Computed values

* amorphous Hf0.62Y0.38O0.886N0.616: r2SCAN+rVV10 (remark: a learned potential made the glass) Cahill-Pohl minimum thermal conductivity at 300 K 0.84 W/(m K), Cahill-Pohl minimum thermal conductivity at high temperature 0.92 W/(m K), longitudinal speed of sound 4.74 km/s, transverse speed of sound 2.45 km/s
* amorphous (ZrO2)0.54(La2O3)0.226(Al2O3)0.182(Nb2O5)0.051: r2SCAN+rVV10 (remark: a learned potential made the glass) Cahill-Pohl minimum thermal conductivity at 300 K 0.98 W/(m K), Cahill-Pohl minimum thermal conductivity at high temperature 1.1 W/(m K), longitudinal speed of sound 5.63 km/s, transverse speed of sound 2.91 km/s
* amorphous Al59Si26Zr15 oxide: r2SCAN+rVV10 (remark: a learned potential made the glass) Cahill-Pohl minimum thermal conductivity at 300 K 1.3 W/(m K), Cahill-Pohl minimum thermal conductivity at high temperature 1.6 W/(m K), longitudinal speed of sound 7.00 km/s, transverse speed of sound 3.85 km/s
* amorphous (Ta2O5)0.76(Nb2O5)0.24: r2SCAN+rVV10 (remark: a learned potential made the glass) Cahill-Pohl minimum thermal conductivity at 300 K 0.77 W/(m K), Cahill-Pohl minimum thermal conductivity at high temperature 0.83 W/(m K), longitudinal speed of sound 4.14 km/s, transverse speed of sound 2.32 km/s